According to WC, a (110) slab of ZnAl3 [P4/mmm] (10.0 Å thick layer) (remark: doubtful: it includes the strain energy of another functional's geometry) has a surface energy γ of 1.0 J m⁻². At the SOGGA level, a (110) slab of ZrRh5In4 [P4/mmm] (9.2 Å thick layer) (remark: doubtful: it includes the strain energy of another functional's geometry) shows a surface energy γ of 1.4 J m⁻².